Calculated properties

Crystal, Symmetry, Theory, Result
K4CaMn3F12, Im-3m, r2SCAN+U, nearest-neighbour Mn–F distance 2.06 Å; nearest-neighbour Ca–F distance 2.19 Å; nearest-neighbour K–F distance 3.01 Å
RuRh₃Zn₂, P4/mmm, r²SCAN, nearest-neighbour Rh–Zn distance 2.59 Å; nearest-neighbour Ru–Rh distance 2.66 Å
Sc₂ZrIn₃, P4/mmm, r²SCAN, nearest-neighbour Sc–In distance 3.13 Å; nearest-neighbour Zr–In distance 3.15 Å
BaPuO₂(TeO₃)₂, C2/m, r2SCAN+rVV10, nearest-neighbour Pu–O distance 1.79 Å; nearest-neighbour Te–O distance 1.84 Å; nearest-neighbour Ba–O distance 2.60 Å
MgBr₂·6H₂O, C2/m, r2SCAN+rVV10, nearest-neighbour O–H distance 0.97 Å; nearest-neighbour Mg–O distance 2.06 Å; nearest-neighbour H–Br distance 2.29 Å
Ti3CP, Cmcm, r²SCAN, nearest-neighbour Ti–C distance 2.09 Å; nearest-neighbour Ti–P distance 2.48 Å
Cs₂Tl₂Sb, C2/c, r2SCAN+rVV10, nearest-neighbour Tl–Sb distance 3.09 Å; nearest-neighbour Cs–Tl distance 3.81 Å
Mn₃NiP₂, Pmc2₁, r²SCAN, nearest-neighbour Ni–P distance 2.25 Å; nearest-neighbour Mn–P distance 2.28 Å
Nb₂VAlB₈, P6/mmm, r²SCAN, B–B nearest-neighbor distance 1.75 Å; nearest-neighbour V–B distance 2.30 Å; nearest-neighbour Al–B distance 2.38 Å; nearest-neighbour Nb–B distance 2.41 Å
La₂AgIn₃, Cm, r²SCAN, nearest-neighbour Ag–In distance 2.82 Å; In–In nearest-neighbor distance 2.89 Å; nearest-neighbour La–In distance 3.36 Å; nearest-neighbour La–Ag distance 3.37 Å
Rb₅NbS₄F₂, Amm2, r2SCAN+rVV10, nearest-neighbour Nb–S distance 2.28 Å; nearest-neighbour Rb–F distance 2.66 Å
Sb₄AsTe₇, P3̄m1, r2SCAN+rVV10, nearest-neighbour As–Te distance 2.96 Å; nearest-neighbour Sb–Te distance 2.99 Å
ScAsO3, C2/c, r²SCAN, nearest-neighbour As–O distance 1.79 Å; nearest-neighbour Sc–O distance 2.07 Å
Mn2PdPt5, Pbam, r²SCAN, nearest-neighbour Mn–Pd distance 2.75 Å; nearest-neighbour Mn–Pt distance 2.76 Å; Pt–Pt nearest-neighbor distance 2.76 Å
Pu2C3-type Gd₂C₃, -, r²SCAN, C–C nearest-neighbor distance 1.33 Å; nearest-neighbour Gd–C distance 2.55 Å
Ba4SbAsBr2, P2/m, r2SCAN+rVV10, nearest-neighbour Ba–As distance 3.26 Å; nearest-neighbour Ba–Sb distance 3.37 Å; nearest-neighbour Ba–Br distance 3.47 Å